DFT results

Task: estimate the r²SCAN+rVV10 result for the reaction Si-CH3 + H2O → Si-OH + CH4 of one molecule with one Si-CH3 bond in amorphous carbon-doped silicon oxide (SiCOH) with a methyl/Si molar ratio of two thirds (represented by Si₂₇C₁₈O₄₅H₅₄) (in the activated complex, from one site chosen for its low-lying saddle point, scissile bond 1.83 Å, target Si with a first shell of 3 O and 1 C, leaving C with 3 H and 1 Si at 111°, 111° and 111° to the scissile bond) (remark: the glass is a bond-switching model).
Answer: imaginary vibrational frequency with the remaining glass atoms frozen 1190 cm-1, Si–C distance (attacked atom to leaving atom) 2.18 Å, internuclear distance r between the attacked silicon and the oxygen of the attacking molecule 1.76 Å, r(O_mol···H_transferred) 1.13 Å and distance between the leaving-group carbon and the transferring hydrogen 1.48 Å

Q: What does ωB97M-V/SMD//B3LYP-D4 give for the aqueous cleavage of the Si-N bond of Si(NH2)3-NHSi(CH3)3 (a cluster model of SiCN) by HF2⁻ (3 further explicit waters, etchant at 1 mol/L, associative path) (remark: this method missed its lab check)?
A: The third-intermediate (adduct) electronic energy relative to the reactants at infinite separation is -82.6 kJ mol⁻¹, the electronic energy change from the isolated reactants to the fourth TS (cleavage of the silicon–nitrogen bond) is -63.7 kJ mol⁻¹ and the electronic energy ΔE of the product complex referenced to the free reactants is -88.9 kJ mol⁻¹.

Task: estimate the ωB97M-V//ωB97X-D3(BJ) result for the gas-phase dissociation FeCp(NH2)⁺ → Fe(NH2)⁺ + Cp (remark: not checked against measurements; a structure keeps a stray imaginary mode).
Answer: fragmentation energy at 0 K 3.27 eV

Task: estimate the HSE06-D3//r²SCAN+rVV10 result for CF₂ on clean Cu₂O(111) (molecular adsorption, coverage 0.81 nm⁻²) (remark: not checked against measurements; at best metastable, as a reacted form is lower in r2SCAN+rVV10).
Answer: adsorbate binding energy Eb (more negative = stronger binding) -1.58 eV